Simulation summary

Calculations on monoclinic Sb3O4F7 (P21/m, monoclinic) with r2SCAN+rVV10 yield a formation energy of -2.04 eV/atom.
Calculations on hexagonal Zr36TiAl17C18 (P-6m2, hexagonal) with DFT (r2SCAN) yield a formation energy of -0.72 eV/atom.
Calculations on trigonal TaNb2Ga2C2 (P-3m1, trigonal) with DFT (r2SCAN) yield a formation energy of -0.55 eV/atom.
With HSE06+D3, we obtain for orthorhombic InSbS3 (Pnma, orthorhombic) a formation energy of -0.52 eV/atom.
With HSE06+D3, we obtain for triclinic CsCd4Al5Te12 (P1, triclinic) a formation energy of -0.59 eV/atom.
Calculations on monoclinic Ga2B2O5 (C2/c, monoclinic) with hybrid DFT (HSE06) yield a formation energy of -2.08 eV/atom.
Calculations on Ca4P2O (I4/mmm) with r2SCAN+rVV10 yield a formation energy of -1.93 eV/atom.
With DFT (r2SCAN), we obtain for hexagonal W2OsN (P63/mmc, hexagonal) a formation energy of -0.28 eV/atom.
Calculations on orthorhombic Rb5Li4CuMg2Zn3TeS9 (Imm2, orthorhombic) with r2SCAN+rVV10 yield a formation energy of -1.31 eV/atom.
Calculations on SiC (R3m) with r2SCAN+rVV10 yield a formation energy of -0.32 eV/atom. In the lab, SiC (β, cubic, F-43m) shows a formation enthalpy of -65.3 kJ/mol, or -0.338 eV/atom (298 K).
Calculations on tetragonal B2AsP (P-4m2, tetragonal) with r2SCAN+rVV10 yield a formation energy of -0.29 eV/atom.
Calculations on trigonal W6Re2PtC7 (P-3m1, trigonal) with DFT (r2SCAN) yield a formation energy of -0.14 eV/atom.
With DFT (PBEsol), we obtain for orthorhombic La2Ce2TiN5 (Immm, orthorhombic) a formation energy of -1.46 eV/atom.
Calculations on pyrochlore Y2Ge2O7 (Fd-3m) with PBE0 yield a formation energy of -2.72 eV/atom.
Calculations on CaY6ThC10 (Pm) with DFT (r2SCAN) yield a formation energy of -0.41 eV/atom.
With DFT (r2SCAN), we obtain for tulameenite (FePt2Cu) a formation energy of -0.31 eV/atom.
Calculations on CoNi2OsIr2Pt4 (P4mm) with DFT (r2SCAN) yield a formation energy of -0.08 eV/atom.
Calculations on cubic Cd30SnSe24S8 (P-43m, cubic) with r2SCAN+rVV10 yield a formation energy of -0.69 eV/atom.
With r2SCAN+rVV10, we obtain for rhombohedral RaB2O4 (R3c, rhombohedral) a formation energy of -2.88 eV/atom.
Calculations on orthorhombic Eu3GaO (Imma, orthorhombic) with DFT (r2SCAN) yield a formation energy of -1.47 eV/atom.
With DFT (r2SCAN), we obtain for trigonal Ru3Zn (P-3m1, trigonal) a formation energy of -0.01 eV/atom.
With r2SCAN+U+rVV10, we obtain for triclinic MnSi2O6 (P-1, triclinic) a formation energy of -2.62 eV/atom.
With DFT (r2SCAN), we obtain for rhombohedral Ag4Cd2Al3 (R3m, rhombohedral) a formation energy of -0.02 eV/atom.
Calculations on trigonal GdHf16V(CN2)9N18 (P3m1, trigonal) with DFT (r2SCAN) yield a formation energy of -1.25 eV/atom.